Calculations on the reaction PH2* → PH* + H* (decomposition of an adsorbed fragment; the group's H moves to a surface C atom that is bonded to its site) at two bonded surface atoms (Si-PH2 and bare C) on otherwise H-covered (112̄0) surface of 4H-SiC (periodic surface cell, 1.07 nm²) with HSE06-D3(BJ)//r2SCAN+rVV10 (remark: not checked against measurements) yield a reaction energy of -0.90 eV.
Calculations on the formation of the InI₂⁺/F⁻ ion pair in electron collisions with free InFI₂ molecules with B2GP-PLYP-D3(BJ)//ωB97X-D3(BJ) (remark: not checked against measurements) yield a minimum energy thermochemically required for the reaction at 0 K of 8.35 eV.
Calculations on a Zn atom (with a share of the trapped electrons; neighbours O at 1.96, 2.05 and 2.05 Å; nearest metal In at 2.70 Å; 3.64 Å from the defect) at interstitial H (charge -1; as a hydroxyl; nearest metals Zn at 2.5 Å, In at 2.9 Å, Ga at 3.3 Å, Ga at 3.4 Å and Zn at 3.6 Å) in a-InGaZnO₄ at a low density of 4.75 g/cm³ with r2SCAN (remark: such values missed their lab check; a learned potential made the glass; it may ionize in a larger cell; metals trap two of the electrons, and in HSE06 such forms are almost never as stable as charge +1) yield a ⁶⁷Zn quadrupolar coupling constant C_Q of 27.9 MHz and a η (EFG) of 0.32.
Calculations on an adatom of Se on free-standing monolayer InSe with HSE06 (remark: the same atoms are lower as another defect; such sites, shapes and spins missed their lab check) yield a spin magnetic moment per supercell, charge state +2 of 0.0 μB, a spin magnetic moment per supercell, charge state +1 of 1 μB, a spin magnetic moment per supercell, charge state 0 of 0.0 μB and a spin magnetic moment per supercell, charge state -1 of 1 μB.
Calculations on P on Hf's site in monoclinic HfO2 (P21/c) (net spin 1 μB at charge 0 and 0 μB at charge -1) with r2SCAN (remark: one charge is never the lowest (negative U); the host also self-traps holes; such values missed their lab check) yield a spectral width of the emission at T = 0 K (h⁺ capture, initial q = -1) of 0.53 eV.
Calculations on an intermediate of the gas-phase ligand exchange Ru(EtCp)(dmpd) + AlH3 → RuH(EtCp) + AlH2(dmpd) (singlet, with both the old and the new bonds; dmpd: 2,4-dimethylpentadienyl) with PW6B95-D3(BJ)//ωB97X-D3(BJ) (remark: not checked against measurements) yield an enthalpy change from the free reactants at 298 K of -113.1 kJ mol⁻¹.
Calculations on an isolated system of one neutral sodium atom and one neutral tantalum atom (lowest electronic state found, relative to the separated-atom limit) with scalar-relativistic Hartree-Fock (remark: not checked against measurements) yield an energy relative to the separated atoms at R = 0.25 Å of 7660.8 eV, an energy relative to the separated atoms at R = 0.3 Å of 4896.7 eV, an energy relative to the separated atoms at R = 0.35 Å of 3246.4 eV, an energy relative to the separated atoms at R = 0.4 Å of 2245.0 eV, an energy relative to the separated atoms at R = 0.45 Å of 1603.3 eV and an energy relative to the separated atoms at R = 0.5 Å of 1167.3 eV.
With r2SCAN+rVV10, we obtain for adsorbed N₂ on bare Ru(0001) (molecular adsorption, coverage 0.99 nm⁻²) a surface preparation energy (distortion to the adsorption geometry) of 0.11 eV, an adsorbate deformation energy of 0.02 eV, a ΔE_int of the deformed adsorbate and slab of -0.95 eV, a nonlocal dispersion component of E_ads of -0.15 eV, a change in zero-point vibrational energy on adsorption of 0.06 eV and a highest normal-mode wavenumber of the adsorbate in the harmonic approximation of 2205 1/cm.
With RPBE ΔSCF on r2SCAN+rVV10 geometries, we obtain for a surface Si atom (bonded to 3 Co and 2 Si, and to F of the adsorbate; 0.1 Å below the adsorbate-free surface's top heavy atom) beside reacted MoF6 (split into F4Mo (on Co and Si) and 2 × F (on Si)) on bare CoSi2(111), ending in a Si-Co-Si trilayer (coverage 0.91 per nm²) (remark: its lab check passed, but had no case like this; other products may be lower) a Si 2p3/2 BE (vs. EF, one-point calibration to experiment) of 100.11 eV and a ΔEB(Si 2p3/2) relative to the substrate line of 0.61 eV.
With r2SCAN+rVV10, we obtain for the reaction O-GaMe2* + NH3 → O-GaMe(NH2)* + CH4 (co-reactant's ligand exchange; following O-H* + GaMe3 → O-GaMe2* + CH4; the grafted Ga is bonded to one O and one OH of the surface) on low-cristobalite SiO₂(101) with 4.9 single silanol groups per square nanometre (periodic surface cell, 1.63 nm²) a r(Ga-N), bond formed, in the product geometry of 1.81 Å and a r(H-O), bond formed, in the product geometry of 0.99 Å.
With PW6B95-D3(BJ)//ωB97X-D3(BJ), we obtain for the gas-phase encounter complex of SiCl₃(CH₂CH₂CH₃) and HOSiH₂OSiH₂OH leading to SiCl₂(CH₂CH₂CH₃)(OSiH₂OSiH₂OH) and HCl (singlet; path: proton relay through the neighboring OH; second reactant: a molecular model of a pair of neighbouring silanols; surface modeled: silica) (remark: not checked against measurements) an enthalpy change from the free reactants at 298 K of -29.4 kJ mol⁻¹.
With r2SCAN-D4//PBE0-D3(BJ), we obtain for the gas-phase reaction Si3H8 + NH3 → SiH(SiH3)2(NH2) + H2 a reaction enthalpy change, ΔH_rxn (298 K) of -22.9 kJ mol⁻¹.
With RPBE//r2SCAN+rVV10, we obtain for the reaction LaCl* + 2 F* → La vacancy + LaF2Cl(g) at a top La atom (originally bonded to 9 F) on (0001) facet of LaF₃ (1.33 nm^2 surface supercell) (remark: not checked against measurements) an energy change on desorption of the etch product of 3.03 eV.
Calculations on the reaction Si-Si + H2O → Si-OH + H-Si of one molecule with one Si-Si bond in amorphous Si₄₄O₆₆ cell representing SiOₓ at x = 1.5 (at one 2.41 Å bond picked for a low transition state, with the attacked Si bonded to 2 O and 2 Si, and the leaving Si to 4 Si at angles of 97°, 118° and 121° to the bond, before the molecule comes) with r2SCAN+rVV10 (remark: the glass is a bond-switching model) yield a net atomic charge on the attacked Si (Bader) of 1.77 e and a Bader charge q(Si) of the leaving atom of 0.24 e.
With r2SCAN+rVV10, we obtain for wurtzite AlN with Sr on 4.17% of the cation sites and Hf on 4.17% of the cation sites (stress-free, one quasi-random Al44Sr2Hf2N48 cell) a crystal volume per cation-sublattice site of 21.73 Å^3, an axial ratio c/a of 1.589 and an average internal cell parameter u, in units of c of 0.3841.
Calculations on a periodic stack of TiO₂ and SiO₂ (001) layers sharing one rutile lattice (2 + 2 cation planes per period, relaxed to zero stress, P4̄21m, axes of the ideal rutile cell chosen so that a ≤ b) with LDA (remark: not checked against measurements) yield a unit-cell dimension a of 4.336 Å, a unit-cell dimension b of 4.336 Å, a length of lattice vector c of 2.829 Å and a cell volume per formula unit of 26.59 Å^3.
Calculations on Hf9Ni11 (I4/m) (r2SCAN structure) with r2SCAN+SOC + Boltzmann transport with a constant relaxation time (remark: the same calculation in r2SCAN missed its lab check on Hall coefficients for a constant mean free path) yield an ordinary Hall coefficient for B ∥ a and ωcτ ≪ 1 at 295 K (RH < 0 for electrons) of 2.67 ×10⁻¹⁰ m³/C, a low-field ordinary Hall coeff. (295 K, B ∥ c, n-type negative) of 8.55 ×10⁻¹⁰ m³/C and a direction-averaged ordinary low-field Hall coefficient RH at 295 K (negative for electrons) of 4.63 ×10⁻¹⁰ m³/C.
With ωB97M-V//ωB97X-D3(BJ), we obtain for the gas-phase dissociative ionization e⁻ + Rh(acac)2 → Rh(acac)⁺ + acac + 2 e⁻ (acac: acetylacetonato) (remark: not checked against measurements) a minimum energy thermochemically required for the reaction at 0 K of 10.92 eV.
With PBEsol ΔSCF on HSE06 geometries, we obtain for a Si atom (bonded to 1 O at 1.65 Å, 1 N at 1.79 Å and 2 C at 1.80 to 1.92 Å; 1.8 Å from the defect's centre; 0.7 Å into the 4H-SiC from the interface) at a C dangling bond (backed by three Si) (charge -1; 0.7 Å into the 4H-SiC from the interface) in a stack of nitrided SiO2 on 4H-SiC(11-20) (remark: atoms' shifts narrowly missed their lab check; one small model of the interface; the frozen core made Si's shifts 12% too large in test molecules) a Si 2p BE shift vs. the same atom without the defect of -1.01 eV, a Si 2p initial-state shift referenced to the same atom without the defect of -0.96 eV and a final-state contribution to the Si 2p core-level shift relative to the same atom without the defect of -0.05 eV.
Calculations on the aqueous cleavage of the Si-O bond of Si(OH)3-OSiF3 (a cluster model of SiO2) by water (3 further explicit waters, in pure water, associative path) with LC-ωPBE-D3(BJ)/SMD//B3LYP-D4 (remark: this method missed its lab check; in ωB97M-V/SMD it lies below a neighboring minimum, so is no barrier from that side) yield a ΔG of TS2 vs. separated reactants (H transfer, 25 °C) of 45.3 kJ mol⁻¹.
With CCSD(T)//ωB97X-D3(BJ), we obtain for the gas-phase dissociative electron attachment e⁻ + Si(NH2)(OMe) → Si(OMe) + NH2⁻ (remark: not checked against measurements) a minimum energy thermochemically required for the reaction at 0 K of 3.72 eV.
Calculations on the gas-phase dissociative ionization e⁻ + InMe2(CF3) → InMe(CF3)⁺ + CH3 + 2 e⁻ with r2SCAN-D4//ωB97X-D3(BJ) (remark: not checked against measurements) yield a minimum energy thermochemically required for the reaction at 0 K of 9.21 eV.
With CCSD(T)//PBE0-D3(BJ), we obtain for the gas-phase reaction GaEt → GaH + C2H4 (remark: the same calculation in ωB97M-V missed its lab check; the saddle lies below the separated products) a one-step enthalpic barrier at 298 K of 96.2 kJ mol⁻¹.
Calculations on Ag at the Σ11 STGB (boundary plane (332), tilt axis [11̄0]) in fcc Cu (substitutional (Cu replaced), solute loading 0.83 atoms per nm²) with LAK + Landauer transport (remark: the same calculation in r2SCAN missed its lab check on pure metals' clean boundaries; may not be converged) yield a solute contribution to the specific grain boundary resistance of 0.002 fΩ m², a specific resistance of 0.189 fΩ m², a mean reflection coefficient for electrons of 17.5 % and a Landauer conductance per unit area of 0.9244 ×10¹⁵ S/m².